amorphous In-Zn oxide (In:Zn = 2:1), In atom (with a share of the trapped electrons; neighbours O at 2.13, 2.17, 2.19 and 2.33 Å; nearest metal In at 2.98 Å; 3.35 Å from the defect) at interstitial H (charge -1; as a hydroxyl; nearest metals In at 2.4 Å, In at 2.5 Å, Zn at 2.6 Å, In at 2.7 Å and In at 2.8 Å) by r2SCAN (remark: not checked against measurements; a learned potential made the glass; it may ionize in a larger cell; metals trap two of the electrons, and in HSE06 such forms are almost never as stable as charge +1; includes a lasting rearrangement of the glass; without the cell's charged background, about 0.2 eV higher per unit of positive charge; with the core hole its sign may differ) → initial-state In 1s core-level shift (CLS) from the mean In binding energy in the defect-free film 0.40 eV, initial-state indium 1s core-electron binding energy minus that of the same atom without the defect 0.43 eV
In-Ga-Zn oxide (amorphous, 4:1:1 metal atomic ratio), In atom (bonded to 6 O; 3.81 Å from the defect) at two interstitial H from a split H2 (charge 0; as one H on metal and a hydroxyl; the metals nearest to either H are In at 1.8 Å, In at 2.6 Å, In at 2.6 Å, In at 2.6 Å and In at 2.7 Å) by r2SCAN (remark: not checked against measurements; a learned potential made the glass; with the core hole its sign may differ) → initial-state In 1s core-level shift (CLS) from the mean In binding energy in the defect-free film -0.84 eV, initial-state indium 1s core-electron binding energy minus that of the same atom without the defect -0.23 eV